First-principles data

When Lu on Hf's site next to Ta on Hf's site in monoclinic HfO2 (space group P21/c) (charge -1, spin 1/2, about C1 symmetry, nucleus: Ta with 7 O at 2.00 to 2.24 Å, part of the defect and with the most spin) is calculated with DD-PBE0 on HSE06 geometries (remark: transition-metal guests' couplings missed their lab check; much of the isotropic part may be the PAW potential's error; the PAW potential made test molecules' isotropic parts too large; the orbital term is left out, and may be large; the isotropic part lacks core polarization), the isotropic hyperfine interaction parameter for tantalum-181 is -538 MHz.